First-principles data

Si: silicon with 3 B and 1 Ga added, and 3 Si removed, structure 69a0db
functional: PBEsol
energy from the start: 0.32 eV